Crystal  Symmetry  Case  Method  Calculated E_gap [eV]
Pt3S8Sn  C2/m  under biaxial strain of +2.4% in the (100) plane, other dimensions fixed  DFT (LDA)  0.65